DFT results

formula, space group, case, theory, remark, result
Hf3ZrN2, C2/m, "carbon substituting for nitrogen (next to 4 Hf and 2 Zr), 1 out of 12", SOGGA, -, density of electronic states g(E) within roughly 0.4 eV on either side of the Fermi level 0.705 states/eV per atom
Sc4Ir2In, R-3m, -, HSE06, -, density of electronic states g(E) within roughly 0.4 eV on either side of the Fermi level 0.394 states/eV per atom
WC-type niobium mononitride, -, "molybdenum substituting for niobium, doped with 25% molybdenum", PBEsol, -, density of electronic states g(E) within roughly 0.4 eV on either side of the Fermi level 0.267 states/eV per atom
ZrTiN2, I41/amd, "neutral zirconium antisite on the titanium site, cell size N_atoms = 32", MS-B86bl, -, density of electronic states g(E) within roughly 0.4 eV on either side of the Fermi level 0.398 states/eV per atom
Hf2Zr2Al2C5, Cm, "iron substituting for aluminum (4-fold site), 1 out of 6", r2SCAN, -, density of electronic states g(E) within roughly 0.4 eV on either side of the Fermi level 0.330 states/eV per atom
UPdIn, P31m, "neutral indium vacancy, cell size N_atoms = 27", HSE03, -, density of electronic states g(E) within roughly 0.4 eV on either side of the Fermi level 0.614 states/eV per atom; spin polarization P close to the Fermi level 14.55 %; net spin magnetization integrated over the cell 23.19 μ_B; maximum local spin moment 2.215 μ_B
TiMo5Al2, R-3m, "gallium substituting for aluminum, 1 out of 8", r2SCAN, -, density of electronic states g(E) within roughly 0.4 eV on either side of the Fermi level 1.068 states/eV per atom
Ca5GaGe2, I4/mcm, -, r2SCAN, "doubtful: the average over energy may be far from the value at the Fermi level itself, and can even change the other way", density of electronic states g(E) within roughly 0.4 eV on either side of the Fermi level 0.597 states/eV per atom
Rh2Pt7, P-31m, "Ni substituting for Pt (next to 6 Pt and 6 Rh), 1 in 21", PBEsol, doubtful, density of electronic states g(E) within roughly 0.4 eV on either side of the Fermi level 1.567 states/eV per atom; net spin magnetization integrated over the cell 2.349 μ_B
ZrSnS3Se, P1, "tungsten substituting for tin (5-fold site), 1 out of 4", r2SCAN, -, density of electronic states g(E) within roughly 0.4 eV on either side of the Fermi level 0.161 states/eV per atom
Re3SnS4Te4, R3m, "neutral Sn-on-Te antisite (next to 2 Re and 1 Sn), 24-atom cell", AM05, -, density of electronic states g(E) within roughly 0.4 eV on either side of the Fermi level 0.421 states/eV per atom
famatinite Cu3SbS4, -, "germanium substituting for sulfur, 1 out of 16", LDA, -, density of electronic states g(E) within roughly 0.4 eV on either side of the Fermi level 0.319 states/eV per atom
Ba6O5F, C2/m, -, optB88-vdW, -, density of electronic states g(E) within roughly 0.4 eV on either side of the Fermi level 0.177 states/eV per atom
Pt2Al, I4/mmm, "neutral aluminum vacancy, cell size N_atoms = 27", rMS-RPBEl, -, density of electronic states g(E) within roughly 0.4 eV on either side of the Fermi level 0.383 states/eV per atom
RuAl12, Im-3, -, PBEsol, -, density of electronic states g(E) within roughly 0.4 eV on either side of the Fermi level 0.289 states/eV per atom
SrMg5, P4/mmm, -, MGGAC, doubtful, density of electronic states g(E) within roughly 0.4 eV on either side of the Fermi level 0.388 states/eV per atom
MgNi2O4, Cmcm, "neutral fluorine interstitial, cell size N_atoms = 42", r2SCAN+rVV10, -, density of electronic states g(E) within roughly 0.4 eV on either side of the Fermi level 0.229 states/eV per atom; net spin magnetization integrated over the cell 13 μ_B; maximum local spin moment 1.185 μ_B
Sr4AlIn3, Pm, -, r2SCAN, -, density of electronic states g(E) within roughly 0.4 eV on either side of the Fermi level 0.427 states/eV per atom
Mn2ZnC, P63/mmc, "neutral manganese vacancy, cell size N_atoms = 32", PBEsol, -, density of electronic states g(E) within roughly 0.4 eV on either side of the Fermi level 0.680 states/eV per atom; spin polarization P close to the Fermi level 7.57 %; net spin magnetization integrated over the cell 22.6 μ_B; maximum local spin moment 2.084 μ_B
TiNb2Si2, P4/mbm, "Al substituting for Si, 1 in 12", HSE06, -, density of electronic states g(E) within roughly 0.4 eV on either side of the Fermi level 0.219 states/eV per atom
NiAgCu3, Cm, -, HISS, -, density of electronic states g(E) within roughly 0.4 eV on either side of the Fermi level 0.224 states/eV per atom; spin polarization P close to the Fermi level -5.13 %; maximum local spin moment 0.979 μ_B
TaNbInC, P-6m2, "neutral carbon vacancy, cell size N_atoms = 32", r2SCAN, -, density of electronic states g(E) within roughly 0.4 eV on either side of the Fermi level 0.425 states/eV per atom
LaInAl, Pnma, "neutral Al vacancy, 24-atom cell", HSEsol, -, density of electronic states g(E) within roughly 0.4 eV on either side of the Fermi level 0.573 states/eV per atom
Cu14ZnIn, P4/mmm, -, r2SCAN+rVV10, -, density of electronic states g(E) within roughly 0.4 eV on either side of the Fermi level 0.285 states/eV per atom